Computed values

Q: What does transition-state theory on RPBE//r²SCAN+rVV10 give for the reaction SiH3Cl(g) → SiH2Cl* + H* (dissociative adsorption) at the two atoms of one dimer (bare Ge and bare Ge) on otherwise Cl-terminated Ge(001)-(2×1) (surface supercell of 2.56 nm²) (remark: r2SCAN+rVV10 missed its lab check on barriers)?
A: The log10 of the rate of crossing the barrier in s⁻¹ (from the gas at 1 Torr, per free site, 300 °C) is -4.7, the log10 of the rate of crossing the barrier in s⁻¹ (from the gas at 1 Torr, per free site, 400 °C) is -3.8 and the log10 of the rate of crossing the barrier in s⁻¹ (from the gas at 1 Torr, per free site, 500 °C) is -3.0.

Task: estimate the transition-state theory on rev-vdW-DF2//r²SCAN+rVV10 result for the reaction O-H* + SiI4 → O-SiI3* + HI (first ligand exchange) on amorphous SiO2 with 4.1 OH per nm² (1.45 nm² cell) (remark: r2SCAN+rVV10 missed its lab check on barriers; one patch of a glass that a learned potential made).
Answer: log10 of the rate of crossing the barrier in s⁻¹ (from the gas at 1 Torr, per free site, 100 °C) -6.5, log10 of the rate of crossing the barrier in s⁻¹ (from the gas at 1 Torr, per free site, 200 °C) -5.3, log10 of the rate of crossing the barrier in s⁻¹ (from the gas at 1 Torr, per free site, 300 °C) -4.5, log10 of the rate of crossing the barrier in s⁻¹ (from the gas at 1 Torr, per free site, 400 °C) -3.9, log10 of the rate constant of crossing the barrier in s⁻¹ (from the adsorbed state, 100 °C) -3.6 and log10 of the rate constant of crossing the barrier in s⁻¹ (from the adsorbed state, 200 °C) -0.3